hydroxyl-terminated hexagonal La2O3(0001) with a surface OH density of 10.0 nm⁻², reaction OH* + N2H4 → NHNH2* + H2O (surface group's replacement), in-plane supercell area 1.20 nm² by r2SCAN+rVV10 => ZPE correction to the adsorption energy of the unreacted adsorbed state 0.07 eV, zero-point vibrational energy (ZPVE) correction to the reaction energy between separated reactants and separated products -0.08 eV